DFT results

Formula & Space group & System & Theory & Remark & Result \\
\hline
O transfer from adsorbed cyclo[CH(O)CH₂CH₂CHCHCH₂CH₂CH] to the Rh(100) surface to form adsorbed cod & - & cod: 1,5-cyclooctadiene & harmonic transition-state theory on optB88-vdW//rev-vdW-DF2 & the same calculation in rev-vdW-DF2 missed its lab check on barriers & log10 of the forward rate constant in s⁻¹ at 200 °C 5.7; log10 of the forward rate constant in s⁻¹ at 300 °C 7.1; log10 of the forward rate constant in s⁻¹ at 400 °C 8.1; log10(k_rev/s⁻¹) at 300 °C, per site at unit coverages 1.8 \\
O-covered Pt(111) (0.25 ML, fcc sites, 2×2) & - & C atom (in C10H9Ru; bonded to 2 C and Ru, and to Pt of the surface) of the adsorbed product of the step RuCp2 → C10H9Ru* + H* (RuCp2 dissociates at a C-H bond of a ring), coverage 0.94 per nm² & r2SCAN ΔSCF on r2SCAN+rVV10 geometries & its lab check passed, but had no case like this; the program warned about the relaxation's electronic state; the product may have lower forms & EB(C 1s) (EF = 0, calibrated to one experimental line) 284.29 eV \\
amorphous In-Ga-Zn-O (In:Ga:Zn = 2:1:3) & - & metal with a share of the trapped electrons at an O vacancy holding one H (charge -1; with two electrons trapped on metals) & LAK on r2SCAN geometries & such values missed their lab check, which had only other elements; a learned potential made the glass; most sites may ionize in a larger cell; some sites aren't minima in HSE06; some sites include a lasting rearrangement of the glass; most sites are probably less stable than at charge +1 & ¹¹⁵In NMR quadrupolar coupling magnitude abs(C_Q), averaged over 27 In sites 324 MHz; unsigned quadrupolar coupling C_Q of the ¹¹⁵In nucleus, lowest value among 27 sites where the species is In 165 MHz; largest absolute ¹¹⁵In quadrupole coupling constant C_Q among 27 sites where the atom is In 571 MHz; site-to-site variation in the absolute ¹¹⁵In quadrupole coupling constant C_Q (1σ, 27 indium sites) 105 MHz; ¹¹⁵In C_Q magnitude (mean of the 4 sites with 3 O neighbors) 335 MHz; ¹¹⁵In C_Q magnitude (mean of the 16 sites with 4 O neighbors) 320 MHz \\
diamond cubic Si & Fd-3m & N on Si's site next to interstitial C, net spin 1 μB at charge 0 and 0 μB at charge -1 & r2SCAN meta-GGA & - & total mass-weighted distortion ΔQ (0/-1) 1.16 amu^½ Å; max. atomic displacement, 0/-1 0.16 Å \\
a free-standing (101) film of 5 cation layers cut from tetragonal (P42/nmc) HfO2 & - & indexed on a 3.6 × 3.6 × 5.2 Å cell, with 3 HCl taken up on each face per 45 Å² cell & r2SCAN on r2SCAN+rVV10 geometries & not checked against measurements; the bare film is only metastable; it may have no barrier to the lower form; only metastable & E_ads per HCl on the clean slab (negative if exothermic) -1.240 eV \\
aqueous cleavage of the Si-O bond of Si(CH=CH2)(CH3)2-OSiH3 (a cluster model of a silylated oxide or low-k film) by OH⁻ & - & 3 further explicit waters, etchant at 1 mol/L, associative path & ωB97M-V/SMD//B3LYP-D4 & this method missed its lab check & G_rel of the reactant complex (RC) at 25 °C, with the infinitely separated reactants set to zero 35.3 kJ/mol; Gibbs energy of activation Δ‡G for TS1 measured from the isolated reactants (formation of the Si-O bond, 25 °C) 63.4 kJ/mol; Gibbs free energy of the intermediate (adduct) relative to the separated reactants at 25 °C 53.9 kJ/mol; Gibbs free energy change ΔG on going from the separated reactants to the second TS (Si–O scission) at 25 °C 59.1 kJ/mol; relative free energy of the product complex (PC) at 25 °C, with the sum of the isolated reactants set to zero 0.1 kJ/mol \\
2-atom silver cluster adsorbed on the α-cristobalite SiO₂(101) surface bearing 2.4 trimethylsiloxy and 2.4 OH groups per nm² & - & lowest form found, unreacted with the surface & HSE06+D3(BJ)//r2SCAN+rVV10 & the same calculation in r2SCAN+rVV10 missed its lab check; an atom lies within the surface & island binding energy per atom with respect to well-separated adatoms (> 0 if bound) 0.77 eV; single-atom removal energy, referenced to an isolated adatom on the surface 1.54 eV; binding energy per atom relative to free atoms (positive = bound) 1.24 eV \\
amorphous In-Ga-O with In:Ga = 1:2 & - & O atom (bonded to 1 In and 2 Ga; to 2 Ga without the defect; 3.00 Å from the defect) at an O vacancy holding two H (charge +2; as one H on metal and a hydroxyl; the missing O was bonded to 2 In and 1 Ga; nearest metals Ga at 1.9 Å, In at 2.7 Å, Ga at 3.0 Å, Ga at 3.2 Å and In at 3.4 Å) & LAK on r2SCAN geometries & such values missed their lab check; a learned potential made the glass & ¹⁷O quadrupole coupling constant (C_Q) 4.11 MHz \\
amorphous In-Ga-Zn-O (In:Ga:Zn = 2:3:1) & - & Ga atom (neighbours O at 1.78, 1.85, 1.89 and 1.89 Å; nearest metal In at 3.09 Å; 2.41 Å from the defect) at an O vacancy (charge +1; the missing O was bonded to 1 In and 2 Ga; nearest metals In at 1.4 Å, Ga at 2.0 Å, Ga at 2.4 Å, In at 3.3 Å and Zn at 3.5 Å) & HSE06 on r2SCAN geometries & a learned potential made the glass; this form is never the stable one in HSE06 & s-channel spin population in the atom's projector augmented-wave sphere -0.001 electrons; p-orbital spin population in the atom's PAW sphere -0.002 electrons; d spin density integrated over the atom's PAW sphere 0.000 electrons \\
antipolar orthorhombic (Pbca) HfO2 with Sc on 6.25% of the cation sites and compensating vacancies on 1.56% of the O sites & - & clamped to the polar phase's (111) plane at 0% biaxial strain, in its own lowest orientation, one quasi-random Hf30Sc2O63 cell & r2SCAN+rVV10 & - & mean Bader charge on Sc atoms 2.12 e; mean Bader charge on Hf atoms 2.73 e; mean Bader charge on O atoms -1.37 e \\
bulk SnF4 & I4/mmm & etch reaction SnF4(s) + 3 Hacnac(g) → SnF(acnac)3(g) + 3 HF(g) (acnac = 4-iminopent-2-en-2-olate) & r2SCAN+rVV10 & - & overall reaction energy, normalised to the number of atoms removed 1.88 eV \\
O vacancy close to the o-Hf₀.₅Zr₀.₅O₂(100)/a-SiO₂ heterointerface & - & 0.6 Å into the amorphous SiO2 from interface 1, total charge +2, reaction: H in the O vacancy + H on a nearby anion → the vacancy + H2 & HSE06 hybrid DFT & one path at one site in one model; more than one step, with one saddle converged; not checked against measurements & activation barrier in the forward direction 2.23 eV \\
diamond (carbon) & - & tin-vacancy complex, net spin 1 μB at charge +1 and 2 μB at charge 0 & HISS & such values missed their lab check & vertical PL energy, conduction band electron captured by the defect at q = +1 5.28 eV; E_opt (vertical), electron photoionization to the conduction band from charge 0 5.38 eV; Eem for hole capture at q = 0 (vertical, if radiative) 0.63 eV; vertical photoionization energy for hole emission from charge state +1 0.74 eV \\
GaN (gallium(III) nitride) & - & complex formed by a scandium substitutional on gallium and a lithium substitutional on gallium, charge -2, Cs symmetry, local vibrational mode: the 6th highest of 9, mainly a stretch of N-Li, in a phonon gap & r2SCAN meta-GGA & its lab check passed, but had no case like this & harmonic vibrational frequency 493 cm⁻¹; harmonic vibrational wavenumber after ⁷Li → ⁶Li substitution of the defect Li atom 516 cm⁻¹; mode wavenumber in the harmonic approximation (one N 2.05 Å from the defect's Li labelled as ¹⁵N rather than ¹⁴N) 487 cm⁻¹ \\
the reaction AlH(Cp)* → Al(Cp)* + H* on Al-terminated NiAl(100) & - & - & rev-vdW-DF2 & this method missed its lab check; an adsorbate's ring lies on the surface, and has nearly left its metal & activation barrier relative to the adsorbed reactant 0.64 eV \\
adsorbed atomic H on Si-terminated CoSi₂(111) precovered with 9.0 × 10¹⁴ Cl atoms/cm² & - & 1.12 nm² cell & RPBE//rev-vdW-DF2 & the same calculation in rev-vdW-DF2 missed its lab check on clean surfaces; the surface itself rearranges; may include a further rebuilding of the surface & formation energy with H₂(g) as the reference state -0.04 eV; shift in adsorption energy vs. the clean surface (positive if weaker) 0.23 eV \\